Calculated properties

PtAuZn4 in C2/m was studied in r²SCAN, where its number of 5d electrons per platinum atom in filled states equals 9.3, its Pt 5d-band center vs. EF (occupied states) equals -3.66 eV, its number of 5d electrons per gold atom in filled states equals 9.8, its Au 5d-band center vs. EF (occupied states) equals -5.32 eV, its number of 3d electrons per zinc atom in filled states equals 10 and its Zn 3d-band center vs. EF (occupied states) equals -7.83 eV.
SrNi5P2 in Immm was studied in r²SCAN, where its number of 3d electrons per nickel atom in filled states equals 8.9, its Ni 3d-band center vs. EF (occupied states) equals -2.11 eV, its number of 3p electrons per phosphorus atom in filled states equals 4.0 and its P 3p-band center vs. EF (occupied states) equals -5.25 eV.